Experimentally, PbO2 (β, P42/mnm) at ambient pressure has a density of 9.375 g/cm³ (single crystal). When lead oxide (PbO2) (space group No. 58) (pressure: 4.5 GPa) is calculated with DFT-r2SCAN, the lattice constant a is 4.879 Å, the lattice constant b is 4.938 Å, the lattice constant c is 3.390 Å, the density is 9.724 g/cm³ and the mean distance to the nearest neighbour is 2.137 Å. We ran SevenNet-0 (machine-learned potential) on aluminum boride (Al2B) (space group No. 164) and found that its volume is 13 Å³/atom. We ran DFT-PBEsol on Li2CdSnTe4 (space group I-4) and found that its elastic Debye temperature is 146.2 K. When Pd2CuSn2 intermetallic (space group No. 164) is calculated with DFT-r2SCAN (remark: without LO-TO splitting), the highest zone-center phonon is 185 cm-1. We ran r²SCAN+SOC on Sc3IrGa2AlGe2 (space group Amm2) and found that its density of states within about 0.2 eV of the Fermi level is 0.269 states/eV per atom. We ran DFT (LDA) on In2Ga2AsSb2P (space group No. 6) (remark: doubtful: it includes the strain energy of another functional's geometry) and found that its energy of mixing from In2Ga2AsSb3 and In2Ga2AsP3 in the Pm structure is 31.46 meV/atom. When ordered Hf0.5Zr0.5Mn2 (space group No. 216) ([110] axis strained uniaxially by -0.5%) is calculated with DFT-PBEsol, the density of states within about 0.2 eV of the Fermi level is 1.075 states/eV per atom, the spin polarisation near the Fermi level is 36.65 %, the largest spin moment on one atom is 0.818 μB, the energy relative to the unstrained cell is 0.176 meV/atom and the uniaxial stress, positive in tension is -0.770 GPa. We ran DFT-HSE06 on Bi2O2Se (space group No. 139) ([100] axis strained uniaxially by -1%) and found that its calculated smallest direct gap is 2.089 eV. When C5N4 (space group No. 161) is calculated with DFT-r2SCAN, the calculated band gap is 6.3 eV. We ran DFT (LDA) on cesium rubidium rhodium fluoride (Cs2RbRhF6) (space group No. 148) and found that its elastic constant C44 is 26.82 GPa, its highest zone-centre vibration of the computed cell is 567.9 cm⁻¹, its energy of mixing from Cs3RhF6 and Rb3RhF6 in the R-3 structure is -27.09 meV/atom, its Poisson's ratio (Hill average) is 0.421, its longitudinal speed of sound in a polycrystal is 3.389 km/s and its transverse speed of sound in a polycrystal is 1.249 km/s. We ran DFT-PBEsol on MnHgSeTe (space group No. 8) and found that its formation energy is -0.1 eV/atom. We ran DFT-HSE06 on tantalum gallium boride (Ta2GaB) (space group No. 160) (remark: without LO-TO splitting) and found that its highest zone-center phonon is 720 cm-1. When AlSiTe3 (space group No. 162) is calculated with DFT-HSE06, the calculated smallest direct gap is 1.870 eV. When MoRu2Ni2 intermetallic (space group No. 107) (+1.5% shear deformation between [001] and [110]) is calculated with DFT-HSE06, the density of states within about 0.2 eV of the Fermi level is 0.802 states/eV per atom, the energy relative to the unstrained cell is 1.614 meV/atom and the shear stress is 2.730 GPa. When La2ZnAl3 intermetallic (space group No. 166) (using the Sc2ZnAl3 cell parameters) is calculated with DFT-r2SCAN, the lowest optical phonon at the zone centre (negative if imaginary) is 132.5 cm⁻¹. We ran DFT-HSE06 on NbVPt2 intermetallic (space group No. 123) (remark: without LO-TO splitting) and found that its highest zone-center phonon is 245 cm-1.